Q: What does GGA-PBEsol give for orthorhombic In2Ag3Au (Amm2)?
A: The atomic volume is 18 Å^3/atom.

Q: What does rVV10 give for triclinic ordered TiS0.5Se1.5 (P-1)?
A: The atomic volume is 23 Å^3/atom.

Q: What does GGA-PBEsol give for LiAg3Sr4As4 (I-42m)?
A: The atomic volume is 23 Å^3/atom.

Q: What does LDA give for monoclinic Zn2Rb2OSe2 (C2/m) (uniaxially strained by +1% along [100])?
A: The atomic volume is 23 Å^3/atom.

Task: estimate the PET-MAD-S 1.6 (machine-learned potential) result for tetragonal CuZn3 (I4/mmm).
Answer: atomic volume 13 Å^3/atom

Task: estimate the PET-OMat-S (machine-learned potential) result for TiZr5 (C2/m).
Answer: atomic volume 22 Å^3/atom

Task: estimate the GGA-PBEsol result for ZrNbMo2Ge2 (P4mm).
Answer: atomic volume 17 Å^3/atom

Q: What does HSE give for monoclinic vanadium tetraphosphide (C2/c) (ε_biax = -2.4% in the (100) plane)?
A: The atomic volume is 15 Å^3/atom.

Task: estimate the HSE result for tetragonal Zr2YN3 (I4/mmm) (ε_biax = +1% in the (001) plane).
Answer: atomic volume 13 Å^3/atom

Task: estimate the r²SCAN result for trigonal ordered CGe3.5Si1.5 (P3m1).
Answer: atomic volume 18 Å^3/atom

Q: What does r2SCAN+SOC give for orthorhombic BiSnAu3Sb (Cmcm)?
A: The atomic volume is 24 Å^3/atom.

Q: What does GGA-PBEsol give for tetragonal Be2BaPAs (I4mm)?
A: The atomic volume is 18 Å^3/atom.